{"compound": "AlInO₃", "space_group": "Cmc2₁", "method": "r2SCAN", "remark": "doubtful: it includes the strain energy of another functional's geometry", "formation energy from the elements [eV atom⁻¹]": -2.50}